Crystal  Space group  Case  experiment  Functional  Computed E_g (direct) [eV]
zinc-blende AlP  F-43m  -3% biaxial strain in the (001) plane  unstrained AlP (F-43m): smallest direct gap 3.62 eV  HSE06  4.233
T2-Al2C2Mg  P-3m1, trigonal  under an applied pressure of 8 GPa  -  PBE  2.984